Computed values

Formula & Space group & Functional & Volume [Å³/atom] \\
\hline
Hg2S3Te2Zn3 & R3m, #160 & GGA-PBEsol & 24.9 \\